Simulation summary

Q: What does AM05 give for Zr3Ta2Al [Cmmm] (remark: doubtful: it includes the strain energy of another functional's geometry)?
A: The formation energy referenced to the Cmmm phases of Ta5Al and Zr5Al is 104.0 meV per atom.

Task: estimate the HSE06 result for Zr2Ta3Al [Cmmm] (remark: doubtful: the cell and its end members may not have kept one structure).
Answer: formation energy referenced to the Cmmm phases of Ta5Al and Zr5Al 126.3 meV per atom